[HSE06 ΔSCF on r²SCAN geometries] indium zinc oxide (amorphous, 2 In per 1 Zn), Zn atom (neighbours O at 1.94, 1.97, 1.98 and 2.05 Å; nearest metal Zn at 2.49 Å; 3.64 Å from the defect) at interstitial H (charge +1; as a hydroxyl; nearest metals In at 2.6 Å, In at 2.7 Å, In at 2.7 Å, Zn at 2.8 Å and In at 2.9 Å) (remark: not checked against measurements; a learned potential made the glass; includes a lasting rearrangement of the glass; without the cell's charged background, about 0.2 eV higher per unit of positive charge): zinc 2p core-level binding energy minus its mean value in the film without defects = 0.48 eV